Q: What does HSE06 give for calcite-type GaBO₃?
A: The theoretical Eg (direct) is 6.26 eV and the theoretical band-gap energy (incl. SOC) is 6.26 eV.